DFT results

Formula  Case  Functional  Remark  Reaction energy per additional molecule as coverage goes from 1.46 to 2.91 nm⁻² (negative if favourable) [eV]
clean β-Ga<sub>2</sub>O<sub>3</sub>(010)  ordered monolayer of the thiol C18H38S (R-SH → RS* + H*, R = octadecyl, H* on a surface anion)  r2SCAN+rVV10 on rev-vdW-DF2 geometries  not checked against measurements; the uncoated surface has a lower, rebuilt form; a small difference, which magnifies errors; at one density or more, includes a rearrangement of the surface  -3.6